First-principles data

InGaAlPTe3 (Cm) | PET-OMat-S (machine-learned potential) | bulk modulus K: 33 GPa
orthorhombic SnSi₂C₃ (Imm2) | r2SCAN | D_calc: 4.872 g/cm3 | mean nearest-neighbour (NN) spacing: 1.923 Å | unit-cell parameter a: 3.222 Å | lattice constant b: 9.709 Å | unit-cell edge length c: 4.595 Å | average distance between Si and its 4 nearest neighbours: 1.904 Å
trigonal ZrTaSnS₆ (P3m1) | HSE06+D3(BJ) | calculated band-gap energy: 0.00 eV
rhombohedral CdMgSSe (R3m), +0.75% biaxial strain in the (0001) plane | HSE06 | calculated band-gap energy: 2.19 eV
tetragonal Li₂HgSiSe₄ (I-42m) | PBEsol+U | orientationally averaged effective hole mass (harmonic average): 1.271 mₑ
monoclinic PtSi₃C₃Sn (Pm) | PBEsol | lowest zone-center optical phonon frequency (negative if imaginary): 81.09 cm⁻¹
monoclinic V₃Zn₆Al₂Ga (C2/m), at 8 GPa | r2SCAN+D3(BJ) | N(E) within ~0.4 eV of EF: 0.304 states/eV per atom
CuAuZnSnSe4 (I-4) | r2SCAN (remark: without LO-TO splitting) | maximum zone-center phonon frequency (no LO-TO splitting): 215 cm⁻¹
tetragonal CaPtN (P4/mmm) | optB88-vdW | direction-averaged resistivity scaling figure of merit (ρ0λ): 12.25 10⁻¹⁶ Ω m² | bulk resistivity × MFP, basal plane: 155.1 10⁻¹⁶ Ω m² | ρ0 × λ (∥ c): 4.311 10⁻¹⁶ Ω m² | Poisson's ratio (Voigt–Reuss–Hill average): 0.283 | polycrystalline P-wave velocity: 4.793 km/s | S-wave velocity of the polycrystalline material: 2.636 km/s
orthorhombic MgN₆ (magnesium azide) (Fddd) | PBEsol+D3(BJ) | calculated direct band gap: 4.396 eV
orthorhombic La₂S₂Te (Immm) | PET-OMat-S (machine-learned potential) | heat of formation: -1.99 eV/atom
monoclinic Ba₃MoO₆ (C2/m), -0.75% biaxial strain in the (001) plane | r2SCAN | unit-cell parameter a: 10.43 Å | lattice constant b: 6.045 Å | unit-cell edge length c: 6.332 Å | D_calc: 5.980 g/cm3 | mean nearest-neighbour (NN) spacing: 2.141 Å | smallest first-neighbour distance of oxygen: 1.929 Å
PdIn2 (I4/mcm), +1.6% biaxial strain in the (100) plane | optB88-vdW | N(E) within ~0.2 eV of EF: 0.387 states/eV per atom
hexagonal Pt₂B (P6₃/mmc) | HSE06 | heat of formation: -0.27 eV/atom
AlB2-type magnesium diboride | PBEsol | elastic-constant Debye temperature TD: 1037 K; vs experimental value: Debye temperature 1050 K (calorimetric, specific heat)
orthorhombic IrPt₂Ag (Pmmm), on the lattice of IrPt2Cu | r2SCAN | lowest zone-center optical phonon frequency (negative if imaginary): 108.6 cm⁻¹
rhombohedral AgSbF₆ (silver hexafluoroantimonate(V)) (R-3), at 12 GPa | HISS | calculated direct band gap: 4.930 eV
LiMoOsAl (F-43m), -1.2% biaxial strain in the (001) plane | LDA | V/N: 13.3 Å3/atom
Ga5Al3As8 (R3m) | r2SCAN | calculated band-gap energy: 1.28 eV
rhombohedral AuPbAs (R3m) | GW (G0W0@r2SCAN) | calculated band-gap energy: 0.39 eV
orthorhombic KAu₂PSe₄ (I222), at 4.5 GPa | r2SCAN | V/N: 24.2 Å3/atom
monoclinic SrGeP₂O₈ (C2/m), +1% uniaxial strain along [010], other dimensions held | r2SCAN | energy difference ΔE with respect to the unstrained lattice: 1.070 meV/atom | uniaxial normal stress (compression negative): 2.782 GPa
orthorhombic AuC₂N₃ (Cmcm), -1.2% biaxial strain in the (001) plane | rev-vdW-DF2 | calculated band-gap energy: 2.37 eV
Ba2N2F (C2/c), +2% biaxial strain in the (001) plane | PBEsol (remark: without LO-TO splitting) | maximum zone-center phonon frequency (no LO-TO splitting): 1320 cm⁻¹